## H interstitial in amorphous InGaZnO4, 168-atom model no. 6
r2SCAN + transition-state theory results
remark: a learned potential made the glass; the activation energy is too high, to judge by measurements
activation energy Ea for diffusion of the defect with charge +1 between 100 and 400 °C: 1.22 eV
common logarithm of the pre-exponential diffusion constant D₀ in cm² s⁻¹, charge state +1, 100 to 400 °C: -1.9

## a-In-Ga-Sn-O (In:Ga:Sn = 4:1:1) containing an H_i defect, 155-atom model no. 5
HSE06 (relaxed in HSE06) + transition-state theory with r2SCAN prefactors results
remark: a learned potential made the glass; the activation energy is too high, to judge by measurements on In-Ga-Zn oxides
activation energy Ea for diffusion of the defect with charge +1 between 100 and 400 °C: 1.42 eV
common logarithm of the pre-exponential diffusion constant D₀ in cm² s⁻¹, charge state +1, 100 to 400 °C: -1.1

## interstitial H in amorphous In-Ge oxide (In:Ge = 5:1), 155-atom sample no. 6
r2SCAN + transition-state theory results
remark: a learned potential made the glass; the activation energy is too high, to judge by measurements on In-Ga-Zn oxides
activation energy Ea for diffusion of the defect with charge +1 between 100 and 400 °C: 0.98 eV
common logarithm of the pre-exponential diffusion constant D₀ in cm² s⁻¹, charge state +1, 100 to 400 °C: -3.2

## an O vacancy in amorphous Ga-Zn oxide (Ga:Zn = 5:1), 174-atom sample no. 4
r2SCAN + transition-state theory results
remark: a learned potential made the glass; not checked against measurements; corrected for the glass's own relaxation
activation energy Ea for diffusion of the defect with charge +2 between 100 and 400 °C: 1.70 eV

## V_O in a-In-Zn-O (In:Zn = 1:3), 153-atom model no. 1
r2SCAN + transition-state theory results
remark: a learned potential made the glass; not checked against measurements; corrected for the glass's own relaxation
activation energy Ea for diffusion of the defect with charge +2 between 100 and 400 °C: 1.37 eV
common logarithm of the pre-exponential diffusion constant D₀ in cm² s⁻¹, charge state +2, 100 to 400 °C: -1.7

## H interstitial in amorphous In-Si-O (In:Si = 5:1), 155-atom model no. 4
HSE06 (relaxed in HSE06) + transition-state theory with r2SCAN prefactors results
remark: a learned potential made the glass; the activation energy is too high, to judge by measurements on In-Ga-Zn oxides
activation energy Ea for diffusion of the defect with charge +1 between 100 and 400 °C: 1.36 eV
common logarithm of the pre-exponential diffusion constant D₀ in cm² s⁻¹, charge state +1, 100 to 400 °C: -1.1

## interstitial H in amorphous In-Ga-Zn oxide (In:Ga:Zn = 10:1:1), 177-atom sample no. 2
HSE06 (relaxed in HSE06) + transition-state theory with r2SCAN prefactors results
remark: a learned potential made the glass; the activation energy is too high, to judge by measurements
activation energy Ea for diffusion of the defect with charge +1 between 100 and 400 °C: 1.35 eV
common logarithm of the pre-exponential diffusion constant D₀ in cm² s⁻¹, charge state +1, 100 to 400 °C: -1.2

## H interstitial in amorphous In-Mg-O (In:Mg = 5:1), 145-atom model no. 6
HISS + transition-state theory with r2SCAN prefactors results
remark: a learned potential made the glass; the activation energy is too high, to judge by measurements on In-Ga-Zn oxides
activation energy Ea for diffusion of the defect with charge +1 between 100 and 400 °C: 1.49 eV
common logarithm of the pre-exponential diffusion constant D₀ in cm² s⁻¹, charge state +1, 100 to 400 °C: -1.4

## H interstitial in amorphous SnO2, 156-atom model no. 1
DD-PBE0 + transition-state theory with r2SCAN prefactors results
remark: a learned potential made the glass; the activation energy is too high, to judge by measurements on In-Ga-Zn oxides
activation energy Ea for diffusion of the defect with charge +1 between 100 and 400 °C: 1.23 eV
common logarithm of the pre-exponential diffusion constant D₀ in cm² s⁻¹, charge state +1, 100 to 400 °C: -1.6

## interstitial H in amorphous In-Si-Zn oxide (In:Si:Zn = 3:1:2), 145-atom sample no. 3
DD-PBE0 + transition-state theory with r2SCAN prefactors results
remark: a learned potential made the glass; the activation energy is too high, to judge by measurements on In-Ga-Zn oxides
activation energy Ea for diffusion of the defect with charge +1 between 100 and 400 °C: 1.12 eV
common logarithm of the pre-exponential diffusion constant D₀ in cm² s⁻¹, charge state +1, 100 to 400 °C: -1.9

## H interstitial in amorphous Sn-Zn-O (Sn:Zn = 1:1), 155-atom model no. 3
HSE06 (relaxed in HSE06) + transition-state theory with r2SCAN prefactors results
remark: a learned potential made the glass; the activation energy is too high, to judge by measurements on In-Ga-Zn oxides
activation energy Ea for diffusion of the defect with charge +1 between 100 and 400 °C: 1.02 eV
common logarithm of the pre-exponential diffusion constant D₀ in cm² s⁻¹, charge state +1, 100 to 400 °C: -2.3